First-principles data

CuGa2LiS3Se (Cm, #8)
functional: HSE06
formation enthalpy: -0.9 eV atom⁻¹

Ti2Si3C5 (P3m1)
functional: HSE06
formation enthalpy: -0.2 eV atom⁻¹

Al4AsSb3 (R-3m, #166), P = 1.5 GPa
functional: HSE06
density of states N(E) averaged over approximately E_F ± 0.2 eV: 0.352 states/eV per atom

Br3ClF4Rb2Sc2 (I4mm, #107)
functional: r2SCAN+D3(BJ)
remark: doubtful
effective mass of electrons: 1.72 mₑ

InScGe2O7 (C2), on the lattice of YScGe2O7
functional: PBEsol
remark: without LO-TO splitting
highest phonon wavenumber at q = 0 (without LO–TO splitting): 941 cm⁻¹

LaNi2Ga (R-3m), on the lattice of LaNi2Si
functional: PBEsol
(ρλ)_c: 14.75 10⁻¹⁶ Ω m²

N3Ta2Zr (P-62c, #190)
functional: LAK
calculated VBM–CBM gap: 0.0 eV

Al5Zn (P-6m2)
functional: HSE06
density of states N(E) averaged over approximately E_F ± 0.2 eV: 0.300 states/eV per atom

CMgN2 (R-3m, #166), (11-20) in-plane biaxial strain of -1%
functional: HSE06
calculated VBM–CBM gap: 5.1 eV

TiRhGe (P-62m)
functional: PET-MAD-S 1.6 (machine-learned potential)
elastic constant C44: 63.21 GPa
ν (Hill average): 0.336
longitudinal sound speed in the polycrystalline material: 5.526 km s⁻¹
S-wave velocity of the polycrystalline material: 2.748 km s⁻¹
Debye temperature from elastic wave velocities: 371.6 K

YPt2Zn3 (Cmmm)
functional: r2SCAN
V/N: 17 Å3/atom

HSnZr3 (Pm-3m, #221), cell parameters taken from Ti3SnH
functional: r2SCAN+SOC
density of states N(E) averaged over approximately E_F ± 0.2 eV: 0.899 states/eV per atom

Ge2Zn (Fm-3m, #225)
functional: PBEsol
lowest q = 0 optical phonon frequency ν_opt (minus sign if imaginary): 76.94 cm⁻¹

Mg3O6Y2 (R3m, #160)
functional: MACE-MPA-0+D3(BJ) (machine-learned potential)
B_0: 99 GPa

CuHfPdPt (I-4m2, #119), (001) in-plane biaxial strain of +1.6%
functional: r2SCAN
V/N: 16 Å3/atom

CsNaLiTaS4 (I-4)
functional: PBEsol
effective mass of electrons: 1.30 mₑ

Ge3SSeTe4 (P3m1), on the lattice of Hf3SSeTe4
functional: rVV10
density of states N(E) averaged over approximately E_F ± 0.2 eV: 0.757 states/eV per atom

CaCo2Zr2 (I4/mmm, #139)
functional: PET-OMat-S (machine-learned potential)
formation enthalpy: -0.1 eV atom⁻¹

Ta2SiGe3 (Cm)
functional: PBEsol
electron-phonon resistivity at 300 K: 11 μΩ-cm
measured: TaGe1.5Si0.5 (alloy, P6222): resistivity 46 μΩ cm (298 K)

GeTi2Zn (I4/mmm, #139)
functional: mBEEF
density of states N(E) averaged over approximately E_F ± 0.2 eV: 0.621 states/eV per atom
mean magnitude of the group velocity on the Fermi surface: 3.929 10⁵ m/s

AlLuO8Ta2 (Imm2, #44)
functional: HSE06+BSE
remark: doubtful
E_B of the lowest-lying direct exciton: 0.489 eV
refractive index at 589 nm including excitonic effects: 2.243

Sc2IrAg (P4/mmm)
functional: LDA
remark: doubtful: it includes the strain energy of another functional's geometry
formation enthalpy: -0.7 eV atom⁻¹

ScRhIn5 (P4/mmm)
functional: PBEsol
elastic constant C33: 133.7 GPa
elastic constant C44: 33.24 GPa
ν (Hill average): 0.319
longitudinal sound speed in the polycrystalline material: 4.027 km s⁻¹
S-wave velocity of the polycrystalline material: 2.075 km s⁻¹
Debye temperature from elastic wave velocities: 249.5 K

AgCuFrPo2 (I-4m2, #119)
functional: PBEsol
remark: without LO-TO splitting
highest phonon wavenumber at q = 0 (without LO–TO splitting): 137 cm⁻¹